Calculated properties

* zinc-blende gallium(III) arsenide, Co-for-Ga substitution (Co$_{\mathrm{Ga}}$), charge -1, spin 3/2, about Td symmetry, nucleus: Ga with 4 As at 2.45 to 2.46 Å, 8.01 Å from the atom with the most spin, mean of 12 alike: PBEsol on HSE06 geometries atomic spin population (Voronoi partitioning) 0.004 electrons
* Hf_i in amorphous WSi$_{2}$, largest-void insertion with ionic relaxation, mean of the per-site values: r2SCAN meta-GGA (remark: this method missed its lab check; a learned potential made the glass; single hops understate the barrier to diffusion) lowest barrier for a single hop 1.62 eV, solution energy at the saddle point of the lowest-barrier hop, relative to bulk Hf 0.39 eV
* antipolar orthorhombic Hf$_{0.5}$Zr$_{0.5}$O$_{2}$ (Pbca) with 6.25% of the cations replaced by La and 3.12% of the anions by H, cell and ions relaxed to zero stress, single Hf$_{15}$Zr$_{15}$La$_{2}$O$_{62}$H$_{2}$ SQS cell: r2SCAN+rVV10 (remark: not checked against measurements) smallest of the three pseudocubic lattice parameters 5.044 angstrom, intermediate pseudocubic lattice parameter 5.102 angstrom, maximum pseudocubic lattice parameter 5.263 angstrom
* bare Ge(100), with buckled dimers (p(2×2)), surface Ge atom (bonded to 3 Ge, and to Zr of the adsorbate; 0.4 Å below the adsorbate-free surface's top heavy atom; one of 2 alike) beside the adsorbed product of the step ZrCl4 → ZrCl3* + Cl*, coverage 0.78 per nm²: PBEsol ΔSCF on r2SCAN+rVV10 geometries (remark: its lab check passed, but had no case like this; a 3p hole stands in for the 3d one; the product may have lower forms) E$_{B}$(Ge 3d5/2) (adsorbate-free surface E$_{vac}$ = 0, calibrated to one experimental line) 33.38 eV, Ge 3d5/2 CLS relative to the substrate component -0.45 eV
* adsorbate-free amorphous Al$_{2}$O$_{3}$, etch step CHF3(g) → CF2 (near the surface, with no covalent bond to it) + F (on 1 Al) + H (on 1 O) (CHF3 breaking its C-F bond), 1.11 nm² surface cell: transition-state theory on RPBE//r2SCAN+rVV10 (remark: not checked against measurements; one patch of a glass that a learned potential made; other bonds change too) common logarithm of the rate in s⁻¹ per empty site for crossing the barrier from the gas at 1 Torr and 25 °C -2.8, common logarithm of the rate in s⁻¹ per empty site for crossing the barrier from the gas at 1 Torr and 250 °C -0.8, common logarithm of the rate in s⁻¹ per empty site for crossing the barrier from the gas at 1 Torr and 600 °C 0.5, log₁₀[k(25 °C)/s⁻¹] for reaction from the adsorbed complex 7.4
* an N dangling bond (backed by two Ga and one Al) with Se in place of the N near the interface of Al2O3 on Al0.25Ga0.75N(0001), 1.3 Å into the Al0.25Ga0.75N from interface 2, the N face, (000-1), of Al0.25Ga0.75N against Al2O3: HSE06 hybrid DFT (remark: one site in one model; this method missed its lab check) A$_{iso}$(77Se) of the atom with the highest spin population, q = +1 27.5 MHz
* Si$_{3}$N$_{4}$ (amorphous, surface NH$_{2}$: 4.3 nm⁻², surface NH: 4.3 nm⁻²), etch step (*N)SiF3 + HF(g) → *NH + SiF4(g) (HF breaking the last Si-N back bond, with a neighbouring group of the surface as the proton's relay; once the site has reacted with 2 HF; the site also has a dative bond to *NH2), initial coordination shell of Si: three F at 1.61, 1.61 and 1.63 Å, two N at 1.73 and 2.15 Å, rupture of the 1.73 Å bond, supercell area 1.16 nm²: HSE06-D3(BJ)//r2SCAN+rVV10 with a ωB97M-V cluster correction (remark: r2SCAN+rVV10 missed its lab check on barriers; a barrierless path may exist; a lower path may exist; its edge-sharing tetrahedra may be unusually reactive; one patch of a glass that a learned potential made; one site of one small amorphous model; the saddle covers only part of the step; the surface is metastable, as it has a lower form) ΔE‡ relative to the adsorbed reactants 2.53 eV, TS energy relative to isolated reactants 1.69 eV, reverse activation energy from an intermediate 2.91 eV
* shorted thin-film capacitor of wurtzite-structured Zn$_{0.67}$Mg$_{0.33}$O(0001) with Hf-terminated HfN(111) as top and bottom electrodes, single-domain film of 8 cation layers, zigzag-chain ordering of the minority cation, NaCl-type HfN coherently strained to the film: LDA on r2SCAN+rVV10 geometries (remark: the same calculation in r2SCAN+rVV10 missed its lab check; an interface reacted; carriers spilled into the film in r2SCAN+rVV10, so barriers and fields reflect a pinned band edge, not the interface; includes any change in the interface's bonding) ferroelectric modulation of the electron barrier height (polarisation away from minus towards the electrode) 0.70 eV
* wurtzite gallium(III) nitride, complex formed by a Si-for-Ga substitution and a Li-for-Ga substitution (Si$_{\mathrm{Ga}}$–Li$_{\mathrm{Ga}}$), Q = +1, S = 1, ~C1: HSE06 hybrid DFT combined contribution of all gallium atoms to the net spin magnetisation -0.04 electrons, combined contribution of all lithium atoms to the net spin magnetisation 0.06 electrons, combined contribution of all nitrogen atoms to the net spin magnetisation 1.98 electrons, combined contribution of all silicon atoms to the net spin magnetisation 0.00 electrons
* mono-F-terminated Si(100)-(2×1) (one F bonded to each dimer atom), etch step F(g) → F (on its neighbour Si), with the surface's Si-Si parted (the first reaction of F• near the C-Si back bond of (*Si)CF3; once the site has reacted with 2 F2; C in place of the reacting Si atom), 1.18 nm² surface cell: r2SCAN+rVV10 (remark: not checked against measurements) product energy with respect to the separated reactants -3.55 eV
* N$_{2}$H$_{4}$* → NH$_{2}$NH* + H* on Rh(211) precovered with 5.6 Cl/nm², surface cell area 1.07 nm²: harmonic transition-state theory on rev-vdW-DF2 (remark: this method missed its lab check on clean surfaces' barriers; the layer rearranges into a higher form than its reference, and a lower one may exist; any barrier to entering the layer is left out) common logarithm of the reaction probability per surface collision from the gas phase at 300 °C, layer blocking not included 0.0
* the reaction cyclo[C(CH3)(SiH)CHCHCHCH]* → (MeCp)* + SiH* on Si-terminated ZrSi2(021) (axes c < a < b): harmonic transition-state theory on r2SCAN+rVV10//rev-vdW-DF2 (remark: the same calculation in rev-vdW-DF2 missed its lab check on barriers) log10 k$_{fwd}$ (s⁻¹) at 200 °C 10.1, log10 k$_{fwd}$ (s⁻¹) at 300 °C 10.8, log10 k$_{fwd}$ (s⁻¹) at 400 °C 11.4, base-10 logarithm of the per-site reverse rate constant in s⁻¹ at 300 °C and unit coverages 3.0
* gas-phase dissociative electron attachment e⁻ + Hdmamp → CH2NMe2⁻ + (CH3)2COH, parent molecule: 1-dimethylamino-2-methyl-2-propanol: CCSD(T)//ωB97X-D3(BJ) (remark: not checked against measurements) thermodynamic threshold (T = 0 K) 3.55 eV
* amorphous indium gallium zinc oxide with an atomic ratio of In:Ga:Zn = 5:1:3, O atom (bonded to 3 In and 1 Zn; 3.69 Å from the defect) at an O vacancy (charge 0; the missing O was bonded to 4 In; nearest metals In at 1.8 Å, In at 1.9 Å, In at 1.9 Å, In at 3.6 Å and In at 3.7 Å): HSE06 on r2SCAN geometries (remark: such values missed their lab check; a learned potential made the glass) ¹⁷O quadrupole coupling constant (C_Q) 1.10 MHz
* bare Cu(100), surface Cu atom (bonded to 8 Cu, and to N of the adsorbate; 0.1 Å above the adsorbate-free surface's top heavy atom) beside intact adsorbed NH3, coverage 0.99 per nm²: PBEsol ΔSCF on r2SCAN+rVV10 geometries BE(Cu 2p3/2) relative to the Fermi edge with single-line experimental calibration 932.43 eV, Cu 2p3/2 CLS relative to the substrate component -0.38 eV
* bare Ir(111), C atom (in C11H10Co2O5; bonded to O and Co; one of 3 alike) of the adsorbed product of the step CCTBA → CO* + C11H10Co2O5* (CCTBA dissociates at its Co-C bond), coverage 0.98 per nm²: r2SCAN ΔSCF on r2SCAN+rVV10 geometries (remark: its lab check passed, but had no case like this; the product may have lower forms; a charge-transfer final state, so the main line may lie higher) BE(C 1s) relative to the Fermi edge with single-line experimental calibration 286.20 eV
* (0001)-oriented wurtzite Al$_{0.67}$Sc$_{0.33}$N between shorted (110)-oriented molybdenum electrodes, 8 cation planes thick, ordered alloy with zigzag chains of the rarer cation, bcc Mo strained to fit the film, abrupt single-domain model, with Pt in place of the metal of the electrode's first plane at its top interface: TASK on r2SCAN+rVV10 geometries (remark: not checked against measurements; an electrode reconstructed; such voltages were far off in lab checks, mostly with the wrong sign) built-in potential at zero displacement field (top minus bottom electron barrier) 0.67 V
* V_O with added F near the a-ZrO$_{2}$/a-Al$_{2}$O$_{3}$ interface, 0.6 Å deep in a-ZrO$_{2}$, measured from interface 1: HSE06 hybrid DFT (remark: one site in one model) total spin magnetic moment (q = +1) 0.00 μB, shortest interatomic distance from the F atom to a bonded neighbour, Zr, charge state +1 2.200 angstrom, IAO charge of the F atom, charge state +1 -0.51 e
* amorphous GaZnO_x (Ga/Zn = 5/1), O atom (bonded to 3 Ga; 3.73 Å from the defect) at interstitial H (charge -1; as H on metal; nearest metals Ga at 1.6 Å, Ga at 2.3 Å, Ga at 2.6 Å, Ga at 3.0 Å and Ga at 3.2 Å): HSE06 on r2SCAN geometries (remark: such values missed their lab check; a learned potential made the glass; usually not the lowest form at this charge) ¹⁷O quadrupole coupling constant (C_Q) 4.07 MHz
* zinc(II) oxide (ZnO) [P6$_{3}$mc, No. 186], wurtzite, (0001)[1$\bar{1}$00] shear at a fixed hydrostatic pressure of 4 GPa, other stress components relaxed, stress and strain relative to the hydrostatic state: HSE06 on r2SCAN geometries (remark: on a coarse k-mesh that may miss the band edges) E$_{g}$ at the highest stress reached with r2SCAN 2.33 eV
* a bilayer of SnSSe (Se-Sn-S from the bottom) on PtSe2 in AbC BcA stacking, sites lettered from the bottom, anions in capitals, strained to a common lattice: DFT-LDA (remark: not checked against measurements) calculated band gap 0.34 eV
* a-SiO$_{2}$ terminated by OH at an areal density of 4.1 nm⁻², band of the O-H stretch of hydrogen-bonded OH bonded to Si (the highest in wavenumber of 3 such; one mode per cell) at the reacting site after the step O-H* + SiMe3(OEt) → O-SiMe2(OEt)* + CH4, cell area 1.5 nm²: r2SCAN+rVV10 (remark: such values missed their lab check in r2SCAN+rVV10; one small patch, and a learned potential made the glass; the product may have lower forms; rough for a hydrogen-bonded group) ν$_{anh}$ (Morse estimate) 3246 cm-1
* monoclinic hafnia, complex formed by a S-for-O substitution and an In-for-Hf substitution (S$_{\mathrm{O}}$–In$_{\mathrm{Hf}}$), charge 0, spin 1/2, on the O site with 3 Hf at a mean 2.08 Å, about C1 symmetry, nucleus: O with 3 Hf at 2.08 to 2.14 Å, 2.99 Å from the atom with the most spin: HSE06 hybrid DFT (remark: this charge is never the stable one) atomic p spin population ρ$_{p}$ (PAW sphere) 0.020 electrons
* molybdenum (Mo) [Im$\bar{3}$m, No. 229], manganese atoms randomly occupying molybdenum lattice sites, 3.0 defects per 100 lattice sites, initialized ferromagnetically: GGA-PBEsol root-mean-square displacement of atoms from their ideal lattice positions 0.02 angstrom, largest principal strain against the perfect crystal at equal volume, in any cell, uncertain by up to 2 points 0.2 %
* a-Si$_{2}$N$_{2}$O (1.7 NH$_{2}$ nm⁻², 3.4 OH nm⁻², 3.4 NH nm⁻²), etch step (*O)SiF3 + HCl(g) → *OH + SiClF3(g) (HCl breaking the last Si-O back bond; once the site has reacted with 2 HF; the site also has a dative bond to *NH2), at the Si (initially F 1.64/1.64/1.67 Å, N 1.75 Å, O 1.77 Å) where the 1.77 Å bond breaks, 1.18 nm² cell area: transition-state theory on r2SCAN+rVV10 (remark: this method missed its lab check on barriers; a higher saddle may lie on the way; its edge-sharing tetrahedra may be unusually reactive; one patch of a glass that a learned potential made; one site of one small amorphous model; the reference surface relaxed to a lower form; the surface is metastable, as it has a lower form) common logarithm of the rate in s⁻¹ per empty site for crossing the barrier from the gas at 1 Torr and 25 °C -35.5, common logarithm of the rate in s⁻¹ per empty site for crossing the barrier from the gas at 1 Torr and 250 °C -19.3, common logarithm of the rate in s⁻¹ per empty site for crossing the barrier from the gas at 1 Torr and 600 °C -10.6
* elementary step Nb(CH$_{3}$)$_{3}$Cl$_{2}$* ⟶ Nb(CH$_{3}$)$_{2}$Cl$_{2}$* + CH$_{3}$* on NbSi$_{2}$(10$\bar{1}$2) (Si termination) precovered with 3.3 N(CH$_{3}$)$_{2}$/nm², surface cell area 1.53 nm²: RPBE//rev-vdW-DF2 (remark: the layer rearranges into a higher form than its reference, and a lower one may exist; the search may have missed a lower arrangement of the layer; the reactant is unbound in this method, so this means little) transition-state energy relative to the adsorbed reactant 0.20 eV
* amorphous GaZnO_x (Ga/Zn = 1/2), Ga atom (bonded to 4 O at 1.82 to 1.92 Å), quenched sample no. 3, free of defects: r2SCAN with semicore states (remark: such values missed their lab check; a learned potential made the glass) ⁷¹Ga C_Q 23.5 MHz
* bixbyite In2O3 [Ia-3], Mo on In's site next to interstitial F, in its lowest form at each charge: HSE06 hybrid DFT (remark: the supercell may bias an open shell's anisotropy; not checked against measurements) formation energy relative to the unstrained crystal at -1.5% hydrostatic volume strain, defect charge 0 23 meV, E$_{f}$(ε) − E$_{f}$(0) for charge state q = 0, biaxial strain ε = -2% in the (001) plane, most favorable orientation 37 meV, formation enthalpy change of the defect in charge state 0 with uniaxial loading along [110] to -1% strain, preferred orientation -16 meV, formation enthalpy change of the defect in charge state 0 with uniaxial loading along [110] to +1% strain, preferred orientation -24 meV
* Ru$_{2}$Al$_{3}$ [I4/mmm, No. 139], molybdenum impurity atoms dissolved, element-rich limits at μ$_{i}$ = μ$_{i}$(pure element) or where a vacancy formation energy reaches zero, other compounds neglected: r2SCAN meta-GGA (remark: this method missed its lab check) equilibrium activation energy for diffusion by the Al vacancy mechanism, relative to its most stable site (Ru-rich limit) 2.95 eV, equilibrium activation energy Q for diffusion via Al vacancies in the Al-rich limit, measured from its lowest-energy site 5.27 eV
* O(ads) on WSi$_{2}$(112) (tetragonal, Si termination, Si precoverage 16.9 nm⁻²), surface cell area 1.24 nm²: optB88-vdW//rev-vdW-DF2 (remark: the same calculation in rev-vdW-DF2 missed its lab check on clean surfaces; the surface itself rearranges; the layer rearranges into a lower form than its reference; the layer has a lower arrangement that the search missed) ΔE$_{form}$ (ref. H$_{2}$O(g) and H$_{2}$(g)) -1.74 eV
* α-PdCl$_{2}$(110) slab, reaction Pd* + 2 Cl* + DME(g) → Pd vacancy + PdCl2(DME)(g) (DME = 1,2-dimethoxyethane) at a top Pd atom (originally bonded to 4 Cl), 1.55 nm² surface cell: r2SCAN+rVV10 (remark: not checked against measurements) energy change of the overall reaction per etched atom 3.24 eV
* a-InGaZnO$_{4}$ (low density, 4.75 g/cc), Zn atom (bonded to 4 O; 2.47 Å from the defect) at an O vacancy (charge +2; the missing O was bonded to 1 In and 3 Zn; nearest metals Zn at 2.0 Å, Zn at 2.5 Å, In at 2.5 Å, Zn at 2.9 Å and Zn at 3.2 Å): r2SCAN meta-GGA (remark: not checked against measurements; a learned potential made the glass; without the cell's charged background, about 0.2 eV higher per unit of positive charge; with the core hole its sign may differ) initial-state Zn 1s core-level binding energy shift relative to the Zn average in the defect-free film 0.28 eV, initial-state Zn 1s core-level binding energy shift relative to the same atom in the defect-free structure 0.13 eV